With HSE06 on r2SCAN geometries, we obtain for an O atom (bonded to 1 In and 3 Zn; 3.54 Å from the defect) at interstitial H (charge +1; as a hydroxyl; nearest metals In at 2.6 Å, In at 2.7 Å, Zn at 2.8 Å, Zn at 3.0 Å and In at 3.1 Å) in amorphous InGaZnO4 of low density (5.53 g/cm³) (remark: such values missed their lab check; a learned potential made the glass) a ¹⁷O quadrupolar coupling constant C_Q of -1.72 MHz.